First-principles data

CsCdBr3(10-10) slab [P6_3/mmc, hexagonal], 6.6 Å film by PBE0@PBE → E_vac − E_VBM 6.94 eV
GaAl3O6 [R3, rhombohedral], N at the O position (site 1 of 2), 1 in 24 by PBEsol → unit-cell parameter a 4.847 angstrom, length of lattice vector c 13.14 angstrom, average bond length at the dopant site (4 nearest neighbors) 1.979 angstrom, atomic volume change ΔΩ/Ω_0 0.626 %
alpha-cristobalite SiO2 [P41212], (100) surface, 7.6 Å film by PBE+D3(BJ) → calculated band-gap energy 5.14 eV [experimental value: bulk SiO2 (amorphous): band gap 8.8 eV (photoconductivity threshold taken as the gap)]
Zr3PtS4Te4 [Pm], neutral S vacancy (site 3 of 4), 24-atom cell, from the pure elements by r2SCAN+D3(BJ) → defect formation enthalpy ΔH_f 4.16 eV